First-principles data

[HSE06 + spin-orbit coupling] GaN/Ga₀.₆₈₇₅Al₀.₃₁₂₅N interface, pseudomorphic on AlN(0001) (remark: this method failed a lab check: barrier for holes): ΔEv (GaN relative to Ga0.6875Al0.3125N) = 0.273 eV